First-principles data

At the GFN1-xTB (tight binding) level, As3 Ga5 P2 in R3m, #160 (uniaxially strained by +0.75% along [11-20]) shows a strain energy of 0.355 meV per atom and a uniaxial normal stress (compression negative) of 0.647 GPa.
According to PBE+U, titanium orthosilicate (TiSiO4) in F-43m, #216 (remark: doubtful) has a CBM effective mass of 5.00 m_e.
According to r2SCAN, Ge1 Si1 Sn1 in Imm2, #44 has a volume of 25 Å³ per atom.
According to MACE-MPA-0 (machine-learned potential), TiVWGe6 in P2 (+2.4% uniaxial strain along [010]) has a volume of 16 Å³ per atom.
According to HSE03, La3Ti2N3O4 in Immm has a calculated bandgap of 1.7 eV.
According to r²SCAN+D3(BJ), trigonal Se in P3221 (+1.6% uniaxial strain along [11-20]) has a calculated bandgap of 0.7 eV. When unstrained Se (hexagonal, P3121) is measured, the band gap is 1.74 eV (300 K).
At the PBEsol level, VAs in Pnma (on the lattice of FeAs) shows a density of states N(E) averaged over approximately E_F ± 0.2 eV of 0.437 states/eV per atom.
At the MACE-MPA-0 (machine-learned potential) level, O6 Re1 Sr2 W1 in Fm-3m, #225 shows a bulk modulus B_0 of 150 GPa.